Simulation summary

crystal; system; method; remark; result
baddeleyite-type HfO2; Tc on Hf's site, charge +2, spin 1/2, about C1 symmetry, nucleus: Tc with 7 O at 1.82 to 2.27 Å, part of the defect and with the most spin; PBEsol on HSE06 geometries; not checked against measurements; C_Q(⁹⁹Tc) 57.9 MHz
rutile titanium dioxide; Tc_Ti, charge -1, spin 1, about D2h symmetry, nucleus: Tc with 6 O at 2.00 to 2.05 Å, part of the defect and with the most spin; HSE06; not checked against measurements; "C_Q(⁹⁹Tc) -24.8 MHz; asymmetry parameter of the electric-field-gradient (EFG) tensor 0.54"